DFT results

Al₆TiSc (P4/mmm)
functional: r2SCAN
avg. Bader charge (Sc): 1.24 e
avg. Bader charge (Ti): 0.90 e
avg. Bader charge (Al): -0.36 e

Ga₄Zn₃PdY₂ (P-4m2)
functional: r2SCAN
avg. Bader charge (Y): 1.69 e
avg. Bader charge (Pd): -0.94 e
avg. Bader charge (Zn): -0.36 e
avg. Bader charge (Ga): -0.34 e

CuCa₂TeO₆ (P2₁/c)
functional: r2SCAN
hole effective mass along [010]: 1.7 m0
hole mass along the a-axis: 2.5 m0

ZnRhV (P4/nmm)
functional: r2SCAN
reflection dip wavelength λ_dip: 420 nm
minimum reflectance of the dip: 57 %

ordered Cd₀.₂Zn₀.₈O (I-4m2)
functional: r2SCAN
elastic constant C11: 203 GPa
elastic constant C12: 84.6 GPa
elastic constant C13: 130 GPa
elastic constant C33: 167 GPa
elastic constant C44: 46.0 GPa
elastic constant C66: 16.8 GPa

ordered PtGa₀.₇₅Al₀.₂₅ (R3)
functional: r2SCAN
CIELAB lightness L*: 76
CIE a*: -3
yellowness (b*): -2
C* (CIELAB color): 4

ilmenite-type VCuO₃ (R-3)
functional: r2SCAN
rate of change of the band gap with pressure: -3.0 meV/GPa
theoretical dE_g/d ln V: 0.49 eV
theoretical rate of change of the minimum vertical gap with the natural logarithm of volume: 0.72 eV
K: 164 GPa

ZnRhNiSc (F-43m)
functional: r2SCAN
DOS at E_F: 0.48 per eV per atom

Pu₂PbO₆ (C2/m)
functional: r2SCAN
magnitude of m_s(Pu) with SOC: 2.42 μ_B

Pb₂Cs₃I₃Br₄ (Immm)
functional: r2SCAN+rVV10
conduction-band effective mass along b: 0.085 m0
electron effective mass along the a axis: 0.94 m0

MoTa₃Se₂S₆ (Imm2)
functional: r2SCAN+rVV10
relative change in magnetic moment per unit volumetric strain, (dM/M)/(dV/V): 0.17
K: 36.3 GPa

Rh4PdPt3 (C2/m)
functional: r2SCAN
magnetic moment per atom: 0.00 μB per atom

Fe₂SrAsP (I4mm)
functional: r2SCAN
avg. Bader charge (Sr): 1.45 e
avg. Bader charge (Fe): 0.50 e
avg. Bader charge (As): -1.17 e
avg. Bader charge (P): -1.28 e

Cr2SnGeO8 (C2/m)
functional: r2SCAN+U
valence band effective density of states N_v at 300 K: 3.1e+19 cm⁻³
energy offset ΔE to the next same-spin valence band: 0.37 eV
energy offset to the valence-band maximum of the other spin channel: 0.52 eV

LaTaO₆Te (P-1)
functional: r2SCAN
effective mass of electrons at an angle of 19° to [11−1]: 4.0 m0
effective mass of electrons at an angle of 23° to [1−10]: 8.4 m0
effective mass of electrons at an angle of 3° to [101]: 13 m0

Tl2Tm2PaSe6 (C2/m)
functional: r2SCAN+rVV10
energy offset ΔE to the next same-spin valence band: 1.16 eV
energy offset to the valence-band maximum of the other spin channel: 1.08 eV

Rb₂WO₄ (rubidium tungstate) (C2/m)
functional: r2SCAN shifted to the HSE06 gap
refractive index (589 nm, 39° from c): 1.71
refractive index at 589 nm for light polarized along b: 1.72
RI at 589 nm (vibration direction 13° from a): 1.73

NbZrGeC (P-3m1)
functional: r2SCAN
real relative permittivity (n² − k²) at 633 nm: 6.5
Im(ε) at 633 nm: 19

ordered Zr₀.₂₅Ti₀.₇₅Se₂ (R-3m)
functional: r2SCAN+rVV10
Ti quadrupolar coupling magnitude: 11.7 MHz
max. NQR freq. (Ti): 2.50 MHz

SrLaBi2S6 (P21/c)
functional: HSE06
theoretical band gap: 1.34 eV

GaFrO₂ (Ima2)
functional: r2SCAN + SOC
VB spin splitting: 1 meV
valence-band spin-splitting strength α_v: 0.08 eV Å
conduction-band spin splitting: 0.00 meV

Ti₅Li₃Na₅O₁₄ (P1)
functional: r2SCAN
avg. Bader charge (Na): 0.87 e
avg. Bader charge (Li): 0.90 e
avg. Bader charge (Ti): 2.30 e
avg. Bader charge (O): -1.32 e

La2WO6 (P212121)
functional: r2SCAN shifted to the HSE06 gap
E_onset (direct absorption, α = 1/μm): 4.92 eV
theoretical optical absorption onset relative to E_g: 0.21 eV
E_onset (direct absorption, α = 10/μm): 5.14 eV
α_direct at λ = 589 nm: 0.00 per μm
limiting efficiency of a 0.5-micrometre-thick solar cell based on the direct absorption spectrum: 0.0 %

C10H10CaO8S2 (P-1)
functional: HSE06
theoretical band gap: 3.72 eV

LiY2Ti2O5S2 (Immm)
functional: r2SCAN
μ_Ti: 0.27 μ_B

MnTaS4 (P2/m)
functional: r2SCAN+rVV10
shear modulus: 19.6 GPa
Young's modulus (Y): 49.8 GPa
Poisson's ratio ν: 0.27
ρ: 5.04 g/cm³
K: 30.7 GPa
universal elastic anisotropy (A_U): 6.0

Zn₉Pd₂La₃ (Immm)
functional: r2SCAN
DOS at E_F: 0.46 per eV per atom

RuCrV (Amm2)
functional: r2SCAN
d_NN(Cr–Cr): 2.48 Å
shortest V–Ru bond length: 2.53 Å

HgCoNpO6 (P-31c)
functional: r2SCAN+U
valence-band hole effective mass within the ab plane: 2.1 m0
effective mass of holes in the c direction: 1.4 m0

MnMg₆N₅ (P6₃/mcm)
functional: r2SCAN
E_f: -0.79 eV per atom

Mg4Pt5Al (P4/mmm)
functional: r2SCAN
5d orbital population per Pt atom (occupied states): 9.3
barycentre of the filled part of the Pt 5d band referenced to the Fermi energy: -3.60 eV
3p orbital population per Al atom (occupied states): 2.4
barycentre of the filled part of the Al 3p band referenced to the Fermi energy: -5.09 eV

Ga3Sn(BO3)4 (R32)
functional: r2SCAN
elastic constant C11: 381 GPa
elastic constant C12: 185 GPa
elastic constant C13: 104 GPa
elastic constant C33: 239 GPa
elastic constant C44: 57.8 GPa
elastic constant C14: 12.7 GPa